Calculated properties

CaAg2GeSi in I4mm, neutral Ge-on-Si antisite, 25-atom cell
functional: PBEsol
DOS within ~0.4 eV of EF: 0.306 states/eV per atom

triclinic Zn₈Au₃La₃ in P1̄, #2
functional: PBEsol
DOS within ~0.4 eV of EF: 0.520 states/eV per atom

AuAg2 in I4/mmm
functional: MVS
DOS within ~0.4 eV of EF: 0.272 states/eV per atom

tetragonal ordered Ta₀.₅Nb₀.₅Mo in P4/mmm, #123
functional: HISS
DOS within ~0.4 eV of EF: 0.617 states/eV per atom

rhombohedral Zr₈C₄N₃O in R3̄m, #166, neutral N vacancy, supercell size: 32 atoms
functional: r²SCAN
DOS within ~0.4 eV of EF: 0.261 states/eV per atom

Ta2Se in P4/nmm, As substituting for Ta (14-fold site), 1 in 16
functional: rVV10
DOS within ~0.4 eV of EF: 0.612 states/eV per atom

triclinic Sn₅TeSe₅ in P1̄, #2, S on the Se site (site 1 of 3), 1 out of 15
functional: optPBE-vdW
remark: doubtful: the cells may differ in a second way, such as a distortion that only some of them made, so their differences needn't come from the stated change
DOS within ~0.4 eV of EF: 0.389 states/eV per atom

rhombohedral FeYGe₂ in R3̄m, #166, neutral Ge-on-Fe antisite, supercell size: 32 atoms
functional: r²SCAN
remark: not the ground state
DOS within ~0.4 eV of EF: 0.519 states/eV per atom
DOS spin polarization near EF: -40.79 %
total spin moment per cell: 11.71 μ_B
largest local spin magnetic moment μ_spin: 2.310 μ_B

orthorhombic Co₂Ru in Immm, #71
functional: r²SCAN
DOS within ~0.4 eV of EF: 1.302 states/eV per atom

tetragonal NiPdPtFe in I4̄m2, #119, neutral Fe-on-Ni antisite, supercell size: 32 atoms
functional: r²SCAN
DOS within ~0.4 eV of EF: 0.708 states/eV per atom
DOS spin polarization near EF: -61.40 %
total spin moment per cell: 41.35 μ_B
largest local spin magnetic moment μ_spin: 3.438 μ_B

hexagonal AlZr₅Sb₃ in P6₃/mcm, #193, Si on the Al site, 1 out of 4
functional: vdW-DF2
DOS within ~0.4 eV of EF: 0.478 states/eV per atom

Zr3AlO in Cmcm
functional: HSE06
DOS within ~0.4 eV of EF: 0.428 states/eV per atom